Calculated properties

Compound; Case; Method; Remark; Result
Si0.5Ge0.5(100), mixed dimers with OH on Si and H on Ge, on alternate sides of the dimer row; recoil ejection of Si(OH) from the surface, surface-normal impulse toward the vacuum on all of Si(OH), linked to the slab by 3 Si–Ge bonds, its Si located 2.10 Å below the uppermost atom, 1.22 nm² cell at 0 K; r2SCAN molecular dynamics; "not checked against measurements; a weaker kick sends it skimming sideways, and might free it in the end; the threshold for a recoil of one of its atoms alone could be quite different"; "minimum recoil energy for ejection 7.34 eV; recoil threshold energy normalised by the frozen-atom removal energy 1.29"
hydroxylated monoclinic HfO2(001), with 7.6 bridging OH per nm², then modified (OH replaced by F: 0.9 per nm²); recoil ejection of HfF from the surface, HfF kicked as a unit along the outward surface normal, shared ligands included, bound by 5 Hf-O and 1 F-Hf bonds, Hf 1.75 Å below the topmost atom, 1.06 nm² supercell, T = 0 K; r2SCAN molecular dynamics; "not checked against measurements; may be off, as the trajectory didn't conserve energy well; it passes close to another atom; the threshold for a recoil of one of its atoms alone could be quite different"; threshold recoil energy at which the Hf leaves as HfFO(OH) 17.7 eV